Computed values

## Mo (molybdenum) (Im3̄m), Rh solute substituting for Mo at the 71° mixed dislocation with Burgers vector 1/2⟨111⟩, b = 1/2⟨111⟩, line direction ⟨111⟩, slip plane (110), defect spacing of 8.1 Å along the line
GGA-PBEsol results
shortest interatomic distance to Rh at the core: 2.48 angstrom
q_Löwdin(Rh) at the dislocation core: 0.17 e
distance of the lowest-energy site from the dislocation core centre: 1.3 angstrom
excess Voronoi volume of the lowest-energy site, evaluated in the undecorated dislocation core: -3.4 %

## Rh_i in amorphous SiO₂, q = +3, ensemble mean over amorphous models, lowest-energy site in each
r²SCAN results
remark: this method missed its lab check; a learned potential made the glass
distance from Rh to its nearest neighbor: 1.91 angstrom